First-principles data

| crystal | symmetry | functional | static permittivity | lab value |
|---|---|---|---|---|
| Ga5P3Se2S | Pmm2 | r²SCAN | 10.7 | - |
| samarium aluminate | Pnma | r²SCAN | 19.2 | static permittivity 20 (perovskite, ceramic, at microwave frequency) |
| zinc telluride | F-43m | r2SCAN and r2SCAN+rVV10 | 10.3 | static permittivity 10.1 (zincblende, single crystal) |
| BiAuO2 | P21/m | r²SCAN | 26.8 | - |